Computed values

Task: estimate the r²SCAN result for interstitial C hopping along the Σ3 (112)[1-10] symmetric tilt grain boundary in RhAl with the CsCl structure (remark: not checked against measurements).
Answer: segregation energy relative to the same defect in bulk RhAl (negative = favourable) -2.05 eV